Calculated properties

Formula; Space group; Theory; Mean imaginary part of the interband dielectric function from 800 to 2500 nm
Sc₄GeTe₂Se; P2/m; r2SCAN meta-GGA; 8.4